Tl3Hg3CaNa2 (P6_3/mcm, hexagonal) by r2SCAN → density ρ 9.10 g/cm^3, decomposition energy ΔEd (compound minus competing phases) 12 meV/atom, cohesive energy 1.59 eV/atom, total DOS at the Fermi energy 0.34 per eV per atom
Cr3Cs2S4 (Cm, monoclinic) by r2SCAN → calculated smallest direct gap 0.94 eV
AgCsSb (Cmcm, orthorhombic) by r2SCAN → formation energy per atom -0.3 eV/atom
CoFeKP2 (I-4m2, tetragonal) by r2SCAN → formation energy per atom -0.5 eV/atom
AuNaO2 (C2/m, monoclinic) by r2SCAN → formation energy per atom -0.9 eV/atom
Zn2SrSb2 (P-3m1, trigonal) by r2SCAN → total magnetic moment per atom 0.0 μB/atom
Os2KO5F (I4_1md, tetragonal), element: Os by r2SCAN+U+V → mean Hubbard parameter U from r2SCAN linear-response calculations 4.46 eV, r2SCAN linear-response inter-site V averaged over the ligands 1.32 eV
Fe4MnYS4 (P2/m, monoclinic) by r2SCAN → density ρ 5.18 g/cm^3, decomposition energy ΔEd (compound minus competing phases) 311 meV/atom, cohesive energy 4.46 eV/atom, total DOS at the Fermi energy 0.43 per eV per atom
TiBa2PoO6 (Pmmn, orthorhombic) by HSE06 → formation energy per atom -2.5 eV/atom
Cu11Cs14O13 (C2, monoclinic) by r2SCAN → V/N 27 A^3/atom
CrNaBr3 (P-1, triclinic) by r2SCAN+rVV10 → total magnetic moment per atom 0.0 μB/atom
Fe2BeSCl4 (I4_1/amd, tetragonal) by r2SCAN+U → maximum local moment m_max 3.61 μB, μ_0M_s 0.00 T, FM stabilisation energy against the most favourable competing order -25 meV per magnetic atom
Lu2MoO4(SeO3)2 (P-1) by the Bethe-Salpeter equation (on r2SCAN's bands) → lowest singlet exciton binding energy from the Bethe–Salpeter equation 0.971 eV, energy of the first non-dark singlet exciton relative to the lowest singlet 7 meV, exciton singlet–triplet splitting 420.4 meV
Ba4Sb2O (I4mm, tetragonal) by r2SCAN+rVV10 → density ρ 5.33 g/cm^3, decomposition energy ΔEd (compound minus competing phases) -66 meV/atom, cohesive energy 4.29 eV/atom
Bi2S3 (R-3m) by r2SCAN+rVV10 → density ρ 6.52 g/cm^3, cohesive energy 3.29 eV/atom [expt.: Bi2S3 (Pnma): cohesive energy 1393.7 kJ/mol (298 K, enthalpy of atomisation at 298.15 K); Bi2S3 (bismuthinite, Pnma): density 6.78 g/cm³ (natural mineral)]
In3Ir3U3H2 (P-62m, hexagonal) by r2SCAN → maximum local moment m_max 1.89 μB, μ_0M_s 0.00 T, absolute spin polarisation at the Fermi level 0.0 %, FM stabilisation energy against the most favourable competing order -15.5 meV per magnetic atom
BaMgCo2O6 (P-1) by r2SCAN → maximum local moment m_max 0.78 μB, μ_0M_s 0.00 T, FM stabilisation energy against the most favourable competing order -8 meV per magnetic atom
WFePb2O6 (R-3, rhombohedral) by r2SCAN+rVV10 → maximum local moment m_max 3.62 μB, μ_0M_s 0.37 T, absolute spin polarisation at the Fermi level 100 %, FM stabilisation energy against the most favourable competing order 19 meV per magnetic atom
Cm3NCl6 (P-1) by r2SCAN+rVV10 → density ρ 6.37 g/cm^3, decomposition energy ΔEd (compound minus competing phases) 41 meV/atom, cohesive energy 4.95 eV/atom
Zr3Ba3O6N2 (C2/m, monoclinic) by diffusion Monte Carlo on cohesion (with LDA's fixed nodes) → cohesive energy E_coh from diffusion quantum Monte Carlo 6.55 eV/atom
CsMnCl3 (Pm-3m) by r2SCAN+U → maximum local moment m_max 4.50 μB, μ_0M_s 0.00 T, FM stabilisation energy against the most favourable competing order -31 meV per magnetic atom
YbHfO3 (Pnma) by HSE06 → total magnetic moment per atom 0.0 μB/atom
BiLuO3 (R3c, rhombohedral) by r2SCANh → calculated band gap 4.2 eV
Rb2TiBr4F2 (I4/mmm) by r2SCAN+rVV10 → V/N 28 A^3/atom
CsK2AgO2 (I4/mmm) by HSE06 → calculated band gap 2.8 eV
CuICl (Cm, monoclinic) by r2SCAN+rVV10 → total magnetic moment per atom 0.0 μB/atom
Rb2Zn3TeS3 (P21/c) by HSEsol → total magnetic moment per atom 0.0 μB/atom
La3WO9B (P6_3, hexagonal) by r2SCAN → calculated band gap 3.8 eV
Mn2LaAsF4 (R3m, rhombohedral) by r2SCAN+U (remark: the magnetic order is undecided) → maximum local moment m_max 4.01 μB, μ_0M_s 0.70 T, absolute spin polarisation at the Fermi level 47 %, FM stabilisation energy against the most favourable competing order 1 meV per magnetic atom
Sn2BaIF5 (Pmma, orthorhombic) by r2SCAN+rVV10 → V/N 20 A^3/atom
LiBF4 (I-4) by PBE0 → calculated smallest direct gap 11.03 eV, density ρ 1.62 g/cm^3 [expt.: LiBF4 (P3121): density 1.967 g/cm³]
BiAuCa2 (Fm-3m, cubic) by r2SCAN → density ρ 7.42 g/cm^3, decomposition energy ΔEd (compound minus competing phases) 3 meV/atom, cohesive energy 3.40 eV/atom